First-principles data

dissociation of adsorbed CH3CHO into CH3CO* and H* on Al-terminated RuAl(100) by optB88-vdW//rev-vdW-DF2 (remark: the same calculation in rev-vdW-DF2 missed its lab check) -> E_TS − E_IS, with the adsorbed reactant as initial state 0.70 eV, E_a,app (from the gas-phase reactant) -1.11 eV
surface reaction Rh(acac)2(ads) → Rh(acac)(ads) + acac(ads) on Rh(211), acac: acetylacetonate by RPBE//rev-vdW-DF2 -> E_TS − E_IS, with the adsorbed reactant as initial state 0.48 eV
CNH2* dissociation to CNH* + H* on the (110) face of the γ phase of TiAl, Al-terminated by rev-vdW-DF2 (remark: this method missed its lab check) -> E_TS − E_IS, with the adsorbed reactant as initial state 1.18 eV
the reaction MoOI2* → MoI2* + O* on Mo(110) by optB88-vdW//rev-vdW-DF2 (remark: the same calculation in rev-vdW-DF2 missed its lab check; the saddle has no imaginary mode on a rigid slab) -> E_TS − E_IS, with the adsorbed reactant as initial state 0.16 eV
bond-breaking step that turns adsorbed CHOH into adsorbed COH plus hydrogen adatom on Al/Ir-terminated IrAl(110) by rev-vdW-DF2 (remark: this method missed its lab check) -> E_TS − E_IS, with the adsorbed reactant as initial state 0.98 eV
reaction Ti(CH3NCH2)(N(CH3)2)2(Cp)* → Ti(N(CH3)2)2(Cp)* + CH3NCH2* on Si-terminated C54-TiSi2(111) by r2SCAN+rVV10//rev-vdW-DF2 (remark: the same calculation in rev-vdW-DF2 missed its lab check) -> E_TS − E_IS, with the adsorbed reactant as initial state 1.62 eV
Ru(10-15): NCCN* → 2 CN* by rev-vdW-DF2 (remark: this method missed its lab check) -> E_TS − E_IS, with the adsorbed reactant as initial state 0.21 eV
dissociation of adsorbed CH2CC into CHCC* and H* on Si-terminated CoSi2(111) by RPBE//rev-vdW-DF2 -> E_TS − E_IS, with the adsorbed reactant as initial state 1.19 eV
loss of one O atom from adsorbed CO2 to the Ir(111) surface, leaving CO* and O*, at a CH precoverage of 3.9 per nm², lateral cell area: 1.03 nm² by r2SCAN+rVV10//rev-vdW-DF2 (remark: the same calculation in rev-vdW-DF2 missed its lab check on clean surfaces' barriers) -> E_TS − E_IS, with the adsorbed reactant as initial state 0.72 eV, activation energy of the reverse reaction from the separately adsorbed products 1.23 eV, E_a,app (from the gas-phase reactant) 0.42 eV, ΔE_TS relative to the clean surface (gas-phase reference for both) 0.26 eV
the reaction SiClN(C(CH3)(NCH(CH3)2))(CH(CH3)2)* → iPr-amd* + SiCl* on Ni-terminated δ-Ni2Si(100) (axes b < a < c), iPr-amd: N,N'-diisopropylacetamidinate by rev-vdW-DF2 (remark: this method missed its lab check) -> E_TS − E_IS, with the adsorbed reactant as initial state 0.68 eV
the reaction Mo(CO)5* → Mo(CO)4* + CO* on Si-terminated tetragonal MoSi2(112) by r2SCAN+rVV10//rev-vdW-DF2 (remark: the same calculation in rev-vdW-DF2 missed its lab check) -> E_TS − E_IS, with the adsorbed reactant as initial state 0.44 eV
reaction Ti(N(CH3)2)2Cl2* → Ti(N(CH3)2)2Cl* + Cl* on N/Ti-terminated TiN(100) by rev-vdW-DF2 (remark: this method missed its lab check) -> E_TS − E_IS, with the adsorbed reactant as initial state 1.12 eV, E_a,app (from the gas-phase reactant) -2.26 eV
reaction cyclo[CH(SiCl)CHCHCHCH]* → cyclo[CH(Si)CHCHCHCH]* + Cl* on Si-terminated Mo3Si(110) by rev-vdW-DF2 (remark: this method missed its lab check) -> E_TS − E_IS, with the adsorbed reactant as initial state 0.62 eV
dissociation of adsorbed CH3C(CH3)N into CH3C(CH2)N* and H* on Al-terminated Al3Ta(110) by r2SCAN+rVV10//rev-vdW-DF2 (remark: the same calculation in rev-vdW-DF2 missed its lab check) -> E_TS − E_IS, with the adsorbed reactant as initial state 1.18 eV
the reaction Mo(HI)(NH)I2* → Mo(NH)I2* + HI* on Mo/N-terminated β-Mo2N(001) by r2SCAN+rVV10//rev-vdW-DF2 (remark: the same calculation in rev-vdW-DF2 missed its lab check; a bond is so stretched that an adsorbate may be little more than its pieces; the program warned about an electronic state; the path may not begin at the reactant's pose; only an estimate, as no saddle converged) -> E_TS − E_IS, with the adsorbed reactant as initial state 0.16 eV
dissociation of adsorbed cyclo[CH(SiI2)CHCHCHCH] into adsorbed Cp and adsorbed SiI2 on Ru/Si-terminated CsCl-type RuSi(110) by optB88-vdW//rev-vdW-DF2 (remark: the same calculation in rev-vdW-DF2 missed its lab check) -> E_TS − E_IS, with the adsorbed reactant as initial state 0.81 eV
the reaction cyclo[CH2CH2CHCHCH]* → CpH* + H* on Al/Ni-terminated NiAl(110) by r2SCAN+rVV10//rev-vdW-DF2 (remark: the same calculation in rev-vdW-DF2 missed its lab check) -> E_TS − E_IS, with the adsorbed reactant as initial state 0.68 eV
reaction Al(acac)* → Al* + acac* on Al/Sc-terminated Al3Sc(111), acac: acetylacetonate by RPBE//rev-vdW-DF2 (remark: DFT didn't follow the whole path) -> E_TS − E_IS, with the adsorbed reactant as initial state 1.70 eV
dissociation of adsorbed SiHF3 into adsorbed SiF3 and H on Ni/Si-terminated NiSi(010) (b < a < c setting) by r2SCAN+rVV10//rev-vdW-DF2 (remark: the same calculation in rev-vdW-DF2 missed its lab check) -> E_TS − E_IS, with the adsorbed reactant as initial state 0.03 eV, E_a,app (from the gas-phase reactant) -0.56 eV
bond-breaking step that turns adsorbed CH2OH into adsorbed CHOH plus hydrogen adatom on Co/Si-terminated CoSi(100) by r2SCAN+rVV10//rev-vdW-DF2 (remark: the same calculation in rev-vdW-DF2 missed its lab check; the slab's lower magnetic state isn't used) -> E_TS − E_IS, with the adsorbed reactant as initial state 0.56 eV
the reaction C2H2* → CHC* + H* on Al-terminated θ-CuAl2(001) by optB88-vdW//rev-vdW-DF2 (remark: the same calculation in rev-vdW-DF2 missed its lab check) -> E_TS − E_IS, with the adsorbed reactant as initial state 1.54 eV, E_a,app (from the gas-phase reactant) -0.70 eV
the reaction COH* → CO* + H* on Si-terminated NiSi2(111) by rev-vdW-DF2 (remark: this method missed its lab check) -> E_TS − E_IS, with the adsorbed reactant as initial state 0.53 eV
the reaction SiI3CH3* → SiI2CH3* + I* on Cu(111) by RPBE//rev-vdW-DF2 (remark: the reactant is unbound in this method, so this means little) -> E_TS − E_IS, with the adsorbed reactant as initial state 0.18 eV